Calculated properties

compound	symmetry	case	functional	remark	electron effective mass [m_e]
C6H2Br2N2O	P2_12_12_1	under 4 GPa	r²SCAN+D3(BJ)-ATM	-	3.19
MgLa2TiO6	R-3	-	vdW-DF-cx	-	2.09
SbGaCl6	R-3	-	DFT-LDA	-	0.91
C28H24N2O4S4	P-1	under 1 GPa	r²SCAN+D3(BJ)	-	1.87
SbB4N5	I-4	-	rVV10	-	0.61
Pd3Sb2S8	P-3m1	-	r²SCAN+SOC	-	0.41
Sr2Pd2TeSeO12	C2	-	r2SCAN meta-GGA	-	2.41
ordered HgIn0.5Al0.5Cl2	Cm	-	HSE06 hybrid DFT	-	0.61
MgCdZn4Te6	P3m1	-	DFT-LDA	-	0.09
Sr3Sb2O8	R-3m	-	r2SCAN meta-GGA	-	0.40
NaGaAsH	P6_3mc	-	EV93	-	0.11
C14H12F4At2N2	P2_1/c	-	r²SCAN-L	doubtful	3.08
monoclinic Ga2S3	Cc	-	HSE06 hybrid DFT	-	0.28
InAl5P2As4	P3m1	under 0.5 GPa	MS1	-	0.35
Al4PAsSb2	Cm	+3% uniaxial strain along [001]	DFT (PBEsol)	-	0.33
C10H12As2O4	P-1	-	r²SCAN+D4	-	1.72